Simulation summary

Crystal & Space group & System & Functional & Result & observed \\
\hline
cubic barium zirconate & - & under biaxial strain of -2% in the (110) plane & DFT (LDA) & mean electronic relative permittivity 4.928; long-wavelength refractive index (mean over directions) 2.220 & unstrained BaZrO3 (Pm-3m): electronic permittivity 4 \\
In6O & R-3m & - & DFT-r2SCAN & density 5.465 g/cm³; mean distance to the nearest neighbour 2.375 Å; lattice constant a 8.336 Å; lattice constant c 21.36 Å; mean distance from the In site to its first shell of neighbours 2.848 Å & - \\